{"formula": "diamond cubic elemental silicon", "case": "Te_Si center, neutral charge state", "xc": "HSE06 hybrid DFT", "remark": "rough, as its electronic state depends on the k-points; the force constants are rough", "on-site spring constant k_min of tellurium in the most compliant direction [eV/Å²]": 8.3, "Te self-force constant in the principal direction of intermediate stiffness [eV/Å²]": 8.3, "maximum principal value of the onsite force-constant tensor Φ_ii of the tellurium atom [eV/Å²]": 9.4}